DFT results

Si(110) with H termination away from the reaction site, reaction PH2C(CH3)3(g) → PHC(CH3)3* + H* (dissociative adsorption) at two bonded surface atoms (bare Si and bare Si), 1.25 nm² slab cell
functional: transition-state theory on r2SCAN+rVV10
remark: this method missed its lab check on barriers
log10 of the rate constant of crossing the barrier in s⁻¹ (from the adsorbed state, 400 °C): 8.4
log10 of the rate constant of crossing the barrier in s⁻¹ (from the adsorbed state, 600 °C): 9.5
log10 of the rate constant of crossing the barrier in s⁻¹ (from the adsorbed state, 800 °C): 10.2
log10 of the rate constant of crossing the barrier in s⁻¹ (from the adsorbed state, 1000 °C): 10.7